Calculated properties

With LDA (VWN), we obtain for a (112̄0)-oriented BaPd₂Au surface in R3̄m, rhombohedral (11.6 Å thick film) (remark: doubtful: it includes the strain energy of another functional's geometry) an E_surf of 1.13 J/m2.
With PET-OMat-S (machine-learned potential), we obtain for a (110)-oriented CaY₂Au₃ surface in P4/mmm, tetragonal (10.1 Å thick film) an E_surf of 0.76 J/m2.
Calculations on a (101̄1)-oriented D019 Fe₃Ge surface in P6₃/mmc, hexagonal (9.0 Å thick film) with r2SCAN (remark: doubtful) yield an E_surf of 1.91 J/m2.
With PBEsol, we obtain for a (100)-oriented Pd₇CuAs₂ surface in I4/mmm, tetragonal (7.9 Å thick film) an E_surf of 1.34 J/m2.